crystal & symmetry & functional & result \\
\hline
KAu3Sn3 & Pmmn & DFT (r2SCAN) & unscreened Drude ħω_p 4.25 eV; minimum unscreened plasma energy over polarizations 3.71 eV; lowest plasmon energy 11.21 eV; plasmonic FOM (−Re ε/Im ε) at 633 nm 0.44; absorptance averaged over the solar spectrum in the opaque limit 35 %; T$_{vis}$ of a 10 nm film 21 % \\
Ni2FeAl & Fm-3m & DFT (r2SCAN) & unscreened Drude ħω_p 6.54 eV; lowest plasmon energy 16.46 eV; absorptance averaged over the solar spectrum in the opaque limit 39 %; T$_{vis}$ of a 10 nm film 22 %; absorptive part ε$_{2}$ of the interband dielectric function averaged from 800 to 2500 nm 9.1 \\
tetragonal Zr$_{2}$Nb & P4/nmm & DFT (r2SCAN) & unscreened Drude ħω_p 5.21 eV; minimum unscreened plasma energy over polarizations 3.68 eV; lowest plasmon energy 17.77 eV; plasmonic FOM (−Re ε/Im ε) at 633 nm 0.45; absorptance averaged over the solar spectrum in the opaque limit 34 %; T$_{vis}$ of a 10 nm film 28 % \\
In2Bi & P63/mmc & r2SCAN+rVV10 & unscreened Drude ħω_p 6.42 eV; minimum unscreened plasma energy over polarizations 6.36 eV; lowest plasmon energy 11.79 eV; plasmonic FOM (−Re ε/Im ε) at 633 nm 0.66; absorptance averaged over the solar spectrum in the opaque limit 21 %; T$_{vis}$ of a 10 nm film 11 % \\
tetragonal BaCu$_{2}$BiSb & P4/nmm & r2SCAN+rVV10 & unscreened Drude ħω_p 4.49 eV; minimum unscreened plasma energy over polarizations 2.26 eV; lowest plasmon energy 11.95 eV; absorptance averaged over the solar spectrum in the opaque limit 49 %; T$_{vis}$ of a 10 nm film 30 %; spectral extent of optical hyperbolicity 0.32 eV \\
monoclinic MgSn$_{4}$ & P2$_{1}$/c & DFT (r2SCAN) & unscreened Drude ħω_p 4.53 eV; minimum unscreened plasma energy over polarizations 3.13 eV; lowest plasmon energy 13.06 eV; plasmonic FOM (−Re ε/Im ε) at 633 nm 0.27; absorptance averaged over the solar spectrum in the opaque limit 31 %; T$_{vis}$ of a 10 nm film 16 % \\
orthorhombic Sr$_{2}$InSn$_{6}$ & Immm & DFT (r2SCAN) & unscreened Drude ħω_p 4.50 eV; minimum unscreened plasma energy over polarizations 3.68 eV; lowest plasmon energy 12.09 eV; absorptance averaged over the solar spectrum in the opaque limit 42 %; T$_{vis}$ of a 10 nm film 18 %; spectral extent of optical hyperbolicity 0.00 eV \\
cubic W$_{3}$Pt$_{2}$N & P4$_{1}$32 & DFT (r2SCAN) & unscreened Drude ħω_p 1.48 eV; absorptance averaged over the solar spectrum in the opaque limit 38 %; T$_{vis}$ of a 10 nm film 14 %; absorptive part ε$_{2}$ of the interband dielectric function averaged from 800 to 2500 nm 58 \\
NbCuZn11 & C2/m & DFT (r2SCAN) & unscreened Drude ħω_p 4.37 eV; minimum unscreened plasma energy over polarizations 3.92 eV; lowest plasmon energy 13.29 eV; absorptance averaged over the solar spectrum in the opaque limit 41 %; T$_{vis}$ of a 10 nm film 16 %; spectral extent of optical hyperbolicity 0.00 eV \\
cubic YSc$_{6}$S$_{8}$ & Fm-3m & DFT (r2SCAN) & unscreened Drude ħω_p 4.47 eV; lowest plasmon energy 2.20 eV; transparency window width above the plasmon energy 0.75 eV; plasmonic FOM (−Re ε/Im ε) at 633 nm 1.3; absorptance averaged over the solar spectrum in the opaque limit 42 %; T$_{vis}$ of a 10 nm film 91 % \\
tetragonal Ni$_{4}$Pt$_{5}$ & I4/mmm & DFT (r2SCAN) & unscreened Drude ħω_p 5.91 eV; minimum unscreened plasma energy over polarizations 5.70 eV; plasmonic FOM (−Re ε/Im ε) at 633 nm 0.70; absorptance averaged over the solar spectrum in the opaque limit 26 %; T$_{vis}$ of a 10 nm film 18 %; spectral extent of optical hyperbolicity 0.00 eV \\
trigonal YScCu$_{2}$Si$_{2}$ & P-3m1 & DFT (r2SCAN) & unscreened Drude ħω_p 3.15 eV; minimum unscreened plasma energy over polarizations 2.22 eV; lowest plasmon energy 15.41 eV; plasmonic FOM (−Re ε/Im ε) at 633 nm 0.24; absorptance averaged over the solar spectrum in the opaque limit 47 %; T$_{vis}$ of a 10 nm film 35 % \\
V5GeB2 & I4/mcm & DFT (r2SCAN) & unscreened Drude ħω_p 2.93 eV; minimum unscreened plasma energy over polarizations 2.85 eV; lowest plasmon energy 21.61 eV; absorptance averaged over the solar spectrum in the opaque limit 44 %; T$_{vis}$ of a 10 nm film 23 %; spectral extent of optical hyperbolicity 0.00 eV \\
orthorhombic Pt$_{2}$HfGe & Cmcm & DFT (r2SCAN) & unscreened Drude ħω_p 4.02 eV; minimum unscreened plasma energy over polarizations 2.57 eV; lowest plasmon energy 17.59 eV; absorptance averaged over the solar spectrum in the opaque limit 50 %; T$_{vis}$ of a 10 nm film 20 %; spectral extent of optical hyperbolicity 0.25 eV \\
triclinic LaAu$_{6}$Al$_{3}$ & P1 & DFT (r2SCAN) & unscreened Drude ħω_p 3.91 eV; minimum unscreened plasma energy over polarizations 3.25 eV; lowest plasmon energy 11.22 eV; plasmonic FOM (−Re ε/Im ε) at 633 nm 0.39; absorptance averaged over the solar spectrum in the opaque limit 37 %; T$_{vis}$ of a 10 nm film 24 % \\
Zr6IrZn & R-3 & DFT (r2SCAN) & unscreened Drude ħω_p 3.28 eV; lowest plasmon energy 15.93 eV; plasmonic FOM (−Re ε/Im ε) at 633 nm 0.24; absorptance averaged over the solar spectrum in the opaque limit 36 %; T$_{vis}$ of a 10 nm film 19 %; spectral extent of optical hyperbolicity 0.00 eV \\
rhombohedral Sc$_{3}$NbNi$_{8}$ & R3m & DFT (r2SCAN) & unscreened Drude ħω_p 2.39 eV; minimum unscreened plasma energy over polarizations 2.05 eV; lowest plasmon energy 9.83 eV; plasmonic FOM (−Re ε/Im ε) at 633 nm 0.70; absorptance averaged over the solar spectrum in the opaque limit 34 %; T$_{vis}$ of a 10 nm film 22 % \\
hexagonal Sc$_{3}$Ir$_{2}$CuAl$_{3}$ & P-62m & DFT (r2SCAN) & unscreened Drude ħω_p 4.59 eV; minimum unscreened plasma energy over polarizations 3.23 eV; lowest plasmon energy 15.50 eV; plasmonic FOM (−Re ε/Im ε) at 633 nm 0.22; absorptance averaged over the solar spectrum in the opaque limit 37 %; T$_{vis}$ of a 10 nm film 23 % \\
orthorhombic Nb$_{4}$Ir$_{5}$Ga & Pmmm & DFT (r2SCAN) & unscreened Drude ħω_p 5.79 eV; minimum unscreened plasma energy over polarizations 3.65 eV; lowest plasmon energy 13.53 eV; absorptance averaged over the solar spectrum in the opaque limit 37 %; T$_{vis}$ of a 10 nm film 14 %; spectral extent of optical hyperbolicity 0.00 eV \\
tetragonal Ta$_{2}$Co$_{2}$Zn & P4/mbm & DFT (r2SCAN) & unscreened Drude ħω_p 2.92 eV; minimum unscreened plasma energy over polarizations 2.53 eV; lowest plasmon energy 18.32 eV; absorptance averaged over the solar spectrum in the opaque limit 44 %; T$_{vis}$ of a 10 nm film 18 %; spectral extent of optical hyperbolicity 0.00 eV \\
tetragonal Pd$_{2}$Cu$_{5}$Au & I4/mmm & DFT (r2SCAN) & unscreened Drude ħω_p 6.66 eV; minimum unscreened plasma energy over polarizations 6.42 eV; plasmonic FOM (−Re ε/Im ε) at 633 nm 0.66; absorptance averaged over the solar spectrum in the opaque limit 32 %; T$_{vis}$ of a 10 nm film 28 %; spectral extent of optical hyperbolicity 0.00 eV \\
rhombohedral Sr$_{2}$MgRhZn$_{6}$ & R-3m & DFT (r2SCAN) & unscreened Drude ħω_p 2.72 eV; minimum unscreened plasma energy over polarizations 2.15 eV; lowest plasmon energy 11.23 eV; plasmonic FOM (−Re ε/Im ε) at 633 nm 1.2; absorptance averaged over the solar spectrum in the opaque limit 31 %; T$_{vis}$ of a 10 nm film 43 % \\
tau-boride U$_{2}$Co$_{21}$B$_{6}$ & - & DFT (r2SCAN) & unscreened Drude ħω_p 2.20 eV; lowest plasmon energy 12.18 eV; plasmonic FOM (−Re ε/Im ε) at 633 nm 0.09; absorptance averaged over the solar spectrum in the opaque limit 38 %; T$_{vis}$ of a 10 nm film 19 %; absorptive part ε$_{2}$ of the interband dielectric function averaged from 800 to 2500 nm 53 \\
monoclinic MgSi & P2$_{1}$/m & DFT (r2SCAN) & unscreened Drude ħω_p 3.90 eV; minimum unscreened plasma energy over polarizations 3.56 eV; lowest plasmon energy 15.05 eV; absorptance averaged over the solar spectrum in the opaque limit 50 %; T$_{vis}$ of a 10 nm film 26 %; spectral extent of optical hyperbolicity 0.02 eV \\